DFT results

## YPtBi [F-43m], neutral Pt vacancy, 24-atom cell, from the pure elements
r2SCAN results
formation energy E_f: 1.8 eV

## ordered Ga₀.₂₅Al₀.₇₅As [P-3m1], Si substituting for Al (site 2 of 2), 1 in 12
LDA results
remark: doubtful: it includes the strain energy of another functional's geometry
substitutional energy: 0.9 eV